Calculated properties

crystal, space group, case, theory, remark, result, lab value
Hf1 Mo2 Si2 Zr1, Pmc21, "neutral Hf vacancy (VHf), 24-atom cell", vdW-DF-cx, -, DOS within ~0.4 eV of EF 0.421 states/eV per atom, -
BaSrO2, P4/mmm, "(110) surface, 8.2 Å film", DFT-PBE, -, valence band maximum below the vacuum level 3.05 eV, -
GaAs, -, "(110) film, about 10 Å thick, with Sb for the outermost As", DFT-PBEsol, -, electron affinity χ 4.17 eV, -
Ge1 Pd1 Pt1 Si1, Pmn21, -, DFT-PBEsol, -, atomic volume 15.4 Å^3/atom, -
Mn1 Nb1, R-3m, "(10-10) facet, 5.2 Å film", DFT-PBE, doubtful, nearest-neighbor distance averaged over all atoms 2.388 Å; film thickness t from the outermost nuclear positions 4.073 Å; shortest interatomic distance d_min 2.252 Å, -
Ta, -, "(110) surface slab, about 9 Å thick, with Nb for the outermost Ta", DFT-PBEsol, -, workfunction 4.89 eV, -
Cu1 Ni1 Sb2, P-3m1, "(10-10) facet, 7.0 Å film", DFT-PBEsol, -, E_surf 0.85 J/m², -
Al2 As3 B3 In1 Sb3, Cm, -, AM05, -, calculated band-gap energy 0.00 eV, -
Ge3Si3N8, R3, "neutral N vacancy (next to 1 Ge and 2 Si), 28-atom cell", DFT-r2SCAN, -, net spin magnetisation per cell 1 Bohr magnetons; maximum atom-resolved spin moment 0.214 Bohr magnetons, -
Sb2Se3, Pnma, "sheet, 3 layers", HSE06@PBE, -, calculated band-gap energy 1.23 eV, bulk Sb2Se3 (Pnma): band gap 1.2 eV (300 K)
Pt3 W1, I4/mmm, "substitutional Re impurity at the W site (ReW), 20% Re", PW91, -, DOS within ~0.4 eV of EF 0.710 states/eV per atom, -
Al3 As2 P1, Cc, "neutral As vacancy (VAs) (site 1 of 2), 36-atom cell", DFT-PBEsol, -, mean radial displacement of the defect's first coordination shell (positive outward) -0.233 Å; largest host-atom relaxation distance 0.569 Å, -